Computed values

We ran HSE06+D3 on C8H7BrO2 [P-1] (remark: doubtful) and found that its effective mass of electrons is 6.68 m_e.

We ran MACE-MPA-0 (machine-learned potential) on Mg2STe [Pmc2_1] and found that its ΔH_f is -1.14 eV/atom.

We ran DFT (LDA) on RbBiV2O6 [I-42m] and found that its magnetization M is 0.06 μB per atom.

When Ti4FeAu3 [P4/mmm] (under biaxial strain of -0.75% in the (110) plane) is calculated with TM, the N(E) within ~0.2 eV of E_F is 1.118 states/eV per atom.

When Zn8SSe7 [P3m1] is calculated with DFT-r2SCAN, the cell volume per atom is 22.3 A^3/atom.

We ran DFT-r2SCAN on TlInSe [C2/m] (under biaxial strain of +0.5% in the (001) plane) and found that its cell volume per atom is 30.6 A^3/atom.

We ran DFT-PBEsol on MgLaYO4 [Aem2] and found that its cell volume per atom is 12.8 A^3/atom.

We ran rev-vdW-DF2 on h-boron nitride (remark: doubtful) and found that its orientationally averaged effective hole mass (harmonic average) is 0.971 m_e.

We ran MACE-MPA-0+D3(BJ) (machine-learned potential) on Bi4Sb2Se3 [P-3m1] and found that its isotropic shear modulus μ (Hill approximation) is 15.88 GPa, its VRH-averaged elastic modulus E is 42.13 GPa, its single-crystal elastic constant C11 is 72.72 GPa, its single-crystal elastic constant C12 is 33.72 GPa, its single-crystal elastic constant C13 is 31.90 GPa and its single-crystal elastic constant C33 is 41.59 GPa.

When C6H4FN3 [Fdd2] is calculated with r²SCAN+D3(BJ), the cell volume per atom is 10.5 A^3/atom.

We ran SCAN+rVV10 on AuGaCl4 [P-1] (remark: doubtful) and found that its orientationally averaged effective hole mass (harmonic average) is 3.926 m_e.

When Co2PtNi8 [C2/m] is calculated with optPBE-vdW, the N(E) within ~0.4 eV of E_F is 1.335 states/eV per atom, the spin polarisation near the Fermi level is -59.50 % and the largest local spin magnetic moment μ_spin is 1.726 μB.

We ran DFT-r2SCAN on MnW5 [Cmmm] (opposite spins on successive (010) layers) and found that its calculated bandgap is 0.00 eV.

We ran DFT-r2SCAN on Ba3SiSe [Imma] and found that its cell length a is 8.486 Å, its lattice constant b is 12.60 Å, its lattice parameter c is 8.154 Å, its density is 3.955 g/cm^3 and its avg. NN distance r_NN is 3.171 Å.

When Ba4AsTe2Br [I4/mmm] is calculated with MS-B86bl, the ΔH_f is -1.78 eV/atom.

When Hf2Ti2SnS10 [C2/m] (under 2 GPa) is calculated with HSE06+D3(BJ), the calculated bandgap is 0.97 eV.

When Mo2VSe2Te4 [P3m1] (under biaxial strain of +1% in the (0001) plane) is calculated with r²SCAN+rVV10, the strain along the (0001) plane normal is -0.657 %.

We ran DFT-PBEsol on Pb5SnSe6 [C2/m] and found that its cell volume per atom is 27.9 A^3/atom.

We ran DFT-PBEsol on Ga2AlB2N5 [R3m] and found that its calculated bandgap is 2.35 eV.

We ran DFT-PBEsol on Ag6SeO6 [R-3] (under biaxial strain of -2% in the (11-20) plane) and found that its cell volume per atom is 13.2 A^3/atom.

We ran mBEEF on Pu2C3-type yttrium sesquicarbide (uniaxial strain ∥ [110]: -3%) and found that its cell volume per atom is 14.0 A^3/atom.

We ran PET-OMat-S (machine-learned potential) on HgZn7S6Se2 [P3m1] and found that its incompressibility is 62 GPa.

We ran DFT-r2SCAN on LaFe2Ga [P6_3/mmc] and found that its ΔH_f is -0.08 eV/atom.

We ran DFT (LDA) on rhombohedral LaGaO3 [R-3c] and found that its effective mass of electrons is 0.50 m_e.